At the HSE06-D3(BJ)//r2SCAN+rVV10 level, the reaction O-H* + Si2Cl6 → O-Si(SiCl3)Cl2* + HCl (first ligand exchange; SiCl3 = trichlorosilyl) on GaN(0001) with every top Ga atom capped, three in four by OH and one in four by H2O (1.05 nm² cell) (remark: not checked against measurements; the polar slab has an unscreened field) shows a net reaction energy including product desorption, from separated reactants to separated products of -0.77 eV.
According to LDA on PBEsol geometries, randomly placed Zn atoms on Ru sites in RuAl (space group Pm-3m) (11.8 per 100 lattice sites, or 24% of the Ru sites) has a N(EF) of 0.30 states/(eV atom).
At the r2SCAN+rVV10 level, a surface Hf atom (bonded to 6 O, and to N of the adsorbate; 1.0 Å below the adsorbate-free surface's top heavy atom; one of 2 alike) beside intact adsorbed SiH(NMe2)3 on bare m-HfO2(-111) surface (coverage 0.76 per nm²) shows a distance from Hf to its nearest bonded O neighbour of 2.08 Å, a max. Hf-O bond distance of 2.25 Å and a length of the Hf-N bond to the adsorbed species of 2.42 Å.
According to PBEsol + transition-state theory with r2SCAN vibrations, the Ni adatom on Ni/Si-terminated δ-Ni2Si(101) (ideal cut, lowest-energy termination) (remark: the same calculation in r2SCAN missed its lab check on pure metals' adatoms; uses lower magnetic states in which it wasn't relaxed) has a log10 of the [010]-direction defect diffusion coefficient in cm²/s at 300 °C of -8.8, a log10 surface mass diffusivity δD [cm³/s], stoichiometric crystal, [010] direction, 100 °C of -28.6, a log10 surface mass diffusivity δD [cm³/s], stoichiometric crystal, [010] direction, 300 °C of -22.4 and a log10 surface mass diffusivity δD [cm³/s], stoichiometric crystal, [010] direction, 400 °C of -20.6.
According to rev-vdW-DF2, the surface reaction ZrF4* + SiI3* → ZrF3* + SiFI3* on an Si-terminated (021) slab of ZrSi2 (axes c < a < b) (remark: this method missed its lab check; further bonds break past the saddle; the top lies below the separated reactants or products) has an activation energy relative to the separately adsorbed reactants of 0.86 eV.
At the LAK ΔSCF on r2SCAN geometries level, an O atom (neighbours Ga at 1.88 Å (which has 5 O), Zn at 1.99 Å (4 O), Ga at 2.09 Å (4 O), In at 2.24 Å (6 O); 3.84 Å from the defect) at interstitial H (charge -1; as H on metal; nearest metals Ga at 1.8 Å, In at 1.9 Å, Ga at 3.1 Å, Ga at 3.3 Å and Ga at 3.3 Å) in amorphous phase of In-Ga-Zn-O with 1:3:2 cation stoichiometry (remark: not checked against measurements; a learned potential made the glass; usually not the lowest form at this charge; includes a lasting rearrangement of the glass; without the cell's charged background, about 0.2 eV higher per unit of positive charge) shows an O 1s core-level binding energy shift relative to the O average in the defect-free film of -0.01 eV.
According to HSE06, a platinum-for-zirconium substitution in m-ZrO2 (net spin 1 μB at charge -3 and 0 μB at charge -4, in a metastable form at charge -4) (remark: one charge is never the lowest (negative U); it has rearranged away from the named sites; such barriers missed their lab check, and real ones can be far lower) has a classical barrier to electron trapping by the defect in charge state -3, from configuration-coordinate curves of 0.12 eV and a Marcus barrier height for electron trapping at the defect with charge -3 of 0.10 eV.
At the r2SCAN level, a germanium monovacancy near the interface of SiO2 with the (001) face of germanium (3.4 Å into the Ge from interface 1, at a site bonded to 4 Ge) (remark: one site in one model; not converged with the cell's size; the same calculation in HSE06 missed its lab check) shows a (-1/-2) charge transition level above the Ge VBM of 0.04 eV.